DFT results

We ran r²SCAN+rVV10 on a Br atom (bonded to In; one of 3 alike) of gaseous indium tribromide (InBr3) (gas phase, single molecule) and found that its bond length Br-In is 2.44 Å.

When the complex formed by Si-site As and Si-site C in alpha-quartz SiO<sub>2</sub> [P3<sub>2</sub>21] (charge +1, C1 symmetry, local vibrational mode: the 2nd highest of 2) is calculated with PBEsol at r²SCAN's lattice (remark: its lab check passed, but had no case like this), the harmonic wavenumber is 1467 cm-1.

When the reaction HfCl4 → HfCl3* + Cl* at a full inhibitor layer of 2,2,6,6-tetramethyl-3,5-heptanedione (enol) (bound by Hthd → C11H19O2* + ½ H2; 1.3 per nm²) on clean Cu(111) surface (1.48 nm² periodic slab model) is calculated with rev-vdW-DF2//r²SCAN+rVV10 (remark: not checked against measurements; the inhibitors move aside, over an unknown barrier), the reaction energy (from the separated reactants to the adsorbed products) is -2.56 eV.

When the deprotonation of [Ni(NH<sub>3</sub>)<sub>2</sub>(H<sub>2</sub>O)<sub>4</sub>]²⁺ in water to give [Ni(NH<sub>3</sub>)<sub>2</sub>(OH)(H<sub>2</sub>O)<sub>3</sub>]⁺ and H⁺ is calculated with r²SCAN-D4/SMD//B3LYP-D4 with 12 explicit outer waters (remark: the same calculation in ωB97M-V/SMD missed its lab check; the method's mean absolute error on like measurements is 2.6 log units), the pKa at 25 °C is 4.9.

When the decomposition of surface-bound CH<sub>2</sub>ICHO to surface-bound CH<sub>2</sub>ICH and oxygen adatom on Ru(0001) is calculated with rev-vdW-DF2 (remark: not checked against measurements), the reaction energy (each species adsorbed separately) is -0.97 eV.

When the vacancy left by removing one Ru atom from the Al/Ru-terminated (110) surface of Os<sub>2</sub>Al<sub>3</sub>-type Ru<sub>2</sub>Al<sub>3</sub> (surface reconstruction not considered) is calculated with r2SCAN meta-GGA (remark: not checked against measurements; uses lower magnetic states in which it wasn't relaxed; this ideal face wouldn't be stable in equilibrium), the effective formation energy (against the bulk, stoichiometric crystal at 300 °C) is 0.47 eV.

We ran r²SCAN+rVV10 on GaMe3 adsorbed on hydroxylated bixbyite In2O3(111), with 3.4 bridging OH per nm² (0.56 intact molecules per nm²) (remark: not checked against measurements; at best metastable, as a reacted form is lower in r2SCAN+rVV10) and found that its adsorption energy (negative if bound) is -1.54 eV.

When Al-site Mn in α-Al<sub>2</sub>O<sub>3</sub> [R-3c] (defect conc. 1E20/cm3, q = -1, 5 unpaired e⁻, directional avg., excl. free-carrier scattering) is calculated with r²SCAN + T-matrix and Boltzmann transport (remark: this method missed its lab check on dopants that give free carriers; the defect's scattering is probably a little low; leaves out scattering by the defect's spin or reorientation), the lattice thermal conductivity at 300 K (free paths limited by boundaries to 20 nm) is 11.4 W/(m K), the lattice thermal conductivity at 300 K (free paths limited by boundaries to 100 nm) is 18.2 W/(m K) and the lattice thermal conductivity at 300 K (free paths limited by boundaries to 1000 nm) is 26.8 W/(m K).